We ran RPBE on the tetragonal Nb4CrSb4(110) surface (I4/m) (slab: large) and found that its ΔE_H (RPBE) is 0.46 eV, its ΔE_OH* (RPBE) is -0.42 eV and its ΔE(*H) − ΔE(*OH) (GGA-RPBE) is 0.88 eV.

When the monoclinic MnPd2Cd(001) surface (P2/m) is calculated with RPBE, the ΔE_H (RPBE) is 0.06 eV.

When the cubic Rh2InAl(110) surface (Fm-3m) is calculated with RPBE, the ΔE_H (RPBE) is -0.39 eV.

When tetragonal LiPt4CuZnAl (P4/mmm) is calculated with RPBE (remark: −0.29 eV on another face), the ΔE_H (RPBE) is -0.53 eV.

When the (010) surface of NdCu4P2 (Pnnm) is calculated with RPBE (remark: relaxed again to a volume 11% larger than its try's), the ΔE_H (RPBE) is -0.29 eV, the ΔE_CH3* (RPBE) is 0.44 eV and the ΔE(*H) − ΔE(*CH3) (GGA-RPBE) is -0.73 eV.

When the cubic Mg8IrAu7Sn8(110) surface (F-43m) is calculated with RPBE, the ΔE_H (RPBE) is -0.45 eV, the ΔE_S (RPBE) is -1.00 eV and the RPBE adsorption energy of H relative to that of S is 0.56 eV.

When the (001) surface of MoPd2 (P2/m) is calculated with RPBE, the ΔE_H (RPBE) is -0.26 eV, the ΔE_OH* (RPBE) is 1.01 eV and the ΔE(*H) − ΔE(*OH) (GGA-RPBE) is -1.27 eV.

When C49-titanium disilicide is calculated with RPBE, the ΔE_H (RPBE) is -0.15 eV.

When the cubic Ni3InN(100) surface (Pm-3m) (slab: large) is calculated with RPBE, the ΔE_H (RPBE) is -0.20 eV, the ΔE_Cl (RPBE) is -0.88 eV and the RPBE adsorption energy of H relative to that of Cl is 0.68 eV.

When the orthorhombic Ta2Pd3Te5(100) surface (Pnma) (slab: large) is calculated with RPBE, the ΔE_H (RPBE) is 0.89 eV, the ΔE_OOH* (RPBE) is 4.56 eV and the ΔE(*H) − ΔE(*OOH) (GGA-RPBE) is -3.67 eV.

When the (112) surface of ZrTiAl6 (P4/mmm) (slab: large) is calculated with RPBE, the ΔE_H (RPBE) is -0.47 eV.

When the (0001) surface of Hf35TlSn3GeC28Sb10 (R3) is calculated with RPBE, the ΔE_H (RPBE) is -0.04 eV, the ΔE_OH* (RPBE) is 0.19 eV and the ΔE(*H) − ΔE(*OH) (GGA-RPBE) is -0.23 eV.